| formula | space group | functional | remark | result |
|---|---|---|---|---|
| Mg2Zn | Pnma | r2SCAN meta-GGA | - | volume 19.1 Å³/atom |
| HfTiTe4 | P2/m | HSE06 hybrid DFT | - | calculated band gap with spin-orbit coupling 0.00 eV |
| Fr2Hg3Te2 | C2/m | r2SCAN+rVV10 | - | electrons per atom (filled shells, Hg 5d) 10; band centre from the valence band top (filled shells, Hg 5d) -6.89 eV; electrons per atom (filled shells, Te 5s) 1.9; band centre from the valence band top (filled shells, Te 5s) -10.62 eV; electrons per atom (filled shells, Te 5p) 5.1; band centre from the valence band top (filled shells, Te 5p) -1.63 eV |
| RbSr2USe5 | Immm | HSE06 hybrid DFT | - | calculated least direct gap 1.50 eV |
| Pd3SbAs | C2/m | r2SCAN meta-GGA | - | absorption of a small sphere in water (400 to 700 nm) 18 μm²/μm³; absorption of a small sphere in water (700 to 1350 nm) 3.8 μm²/μm³ |
| Ac2MnSbS6 | P21/c | r2SCAN meta-GGA | - | states at the Fermi level 0.12 per eV per atom |
| Li2TaN2F | Pmmn | r2SCAN shifted to the HSE06 gap | - | refractive index at long wavelengths 2.44; electronic permittivity 5.96; refractive index at 589 nm 2.60; birefringence at long wavelengths 0.387; birefringence at 589 nm 0.476; Abbe number 10 |
| trigonal BiF3 | - | r2SCAN meta-GGA | - | electron mass (in the ab plane) 1.8 m_e; electron mass (along c) 5.4 m_e |
| Hf2BiP | P63/mmc | r2SCAN meta-GGA | metallic, and in good metals electrons carry most of the heat | bulk over shear modulus 1.73; longitudinal sound speed 4.27 km/s; transverse sound speed 2.44 km/s; mean sound speed 2.72 km/s; Debye temperature 292 K; minimum lattice thermal conductivity 0.66 W/(m K) |
| TaRh2Te6 | C2/m | r2SCAN+rVV10 | - | mean Bader basin volume (Rh) 17.8 Å³; mean Bader basin volume (Ta) 16.1 Å³; mean Bader basin volume (Te) 29.2 Å³ |
| Cu3SiS4 | I-42m | r2SCAN meta-GGA | - | field gradient Vzz (Si) 0.00 ×10²¹ V/m²; field gradient Vzz (S) 9.27 ×10²¹ V/m²; field gradient's asymmetry (S) 0.02; quadrupole coupling size (S) 15.6 MHz; highest NQR line (S) 7.78 MHz |
| La6CoRu | R-3 | r2SCAN meta-GGA | - | mean Bader basin volume (La) 34.8 Å³; mean Bader basin volume (Co) 27.5 Å³; mean Bader basin volume (Ru) 33.4 Å³ |
| KAlVF6 | Imma | r2SCAN+U | - | field gradient Vzz (K) -0.42 ×10²¹ V/m²; field gradient's asymmetry (K) 0.11; quadrupole coupling size (K) 0.612 MHz; highest NQR line (K) 0.306 MHz; field gradient Vzz (Al) 1.24 ×10²¹ V/m²; field gradient's asymmetry (Al) 0.04 |
| NbS2I2 | P-1 | r2SCAN+rVV10 | - | energy above hull 0.0 meV/atom; cohesive energy 3.95 eV/atom; density 4.73 g/cm³; formation energy with spin-orbit coupling -0.770 eV/atom |
| CsNaRe2O8 | P-3m1 | r2SCAN meta-GGA | - | electron mass (in the ab plane) 8.1 m_e; electron mass (along c) 20 m_e |
| PuO2(NO3) | Imm2 | r2SCAN+rVV10 | - | electron mass within layers 3.7 m_e; electron density of states mass 4.1 m_e; effective density of conduction states at 300 K 2.1e+20 per cm³; distance to the next conduction band of its spin 0.07 eV; distance to the next valence band of its spin 0.01 eV |